First-principles data

When CdIn3Li4 in Im-3m is calculated with r²SCAN+rVV10, the density is 5.47 g/cm³, the energy above competing phases is 44 meV/atom, the cohesive energy is 2.28 eV/atom and the states at Fermi level is 0.26 per eV per atom.
We ran DFT-r2SCAN on the (100) surface of ZrRh3B in Pm-3m and found that its surface energy is 2.19 J/m2.